## BrCuO<sub>4</sub>Tc (space group P-1)
r²SCAN results
energy of formation: -1.11 eV per atom

## NiRuRhIr (space group R3m)
r²SCAN results
electrons per atom (filled shells, Ir 5d): 7.8
band centre from the Fermi level (filled shells, Ir 5d): -4.09 eV